reaction C6H6* → cyclo[CCHCHCHCHCH]* + H* on Si-terminated Mo5Si3(110) by harmonic transition-state theory on RPBE//rev-vdW-DF2 => log10 of the backward rate constant in site⁻¹ s⁻¹ at 300 °C and unit coverages 3.4, log₁₀ of the surface reaction probability per collision from the gas phase at 300 °C -14.3